DFT results

Crystal	System	Method	Remark	Result
Hf0.5Zr0.5O2 in the tetragonal P42/nmc phase with 6.25% tin substitution on the cation sublattice	film constrained in plane to the (001) net of the polar phase, biaxially strained by -2%, own lowest-energy orientation, alloy modeled by one Hf15Zr15Sn2O64 SQS	LDA	the same calculation in r2SCAN+rVV10 missed its lab check	mean static permittivity (at fixed strain) 50.6; static permittivity normal to the film (at fixed strain, with its fourfold axis along the film's normal) 22.3; lowest principal static permittivity (at fixed strain) 22.1; middle principal static permittivity (at fixed strain) 59.6; highest principal static permittivity (at fixed strain) 70.1
Y-doped m-Hf0.5Zr0.5O2 (P21/c), 12.5 cat% Y, with 3.12% compensating O vacancies	film constrained in plane to the (001) net of the polar phase, biaxially strained by +2%, own lowest-energy orientation, alloy modeled by one Hf14Zr14Y4O62 SQS	PBEsol	not checked against measurements	mean static permittivity (at fixed strain) 19.0; static permittivity normal to the film (at fixed strain, with its long axis in the film's plane and its twofold axis in the film's plane) 21.2; mean optical permittivity 4.95; lowest principal static permittivity (at fixed strain) 16.6; middle principal static permittivity (at fixed strain) 19.2; highest principal static permittivity (at fixed strain) 21.2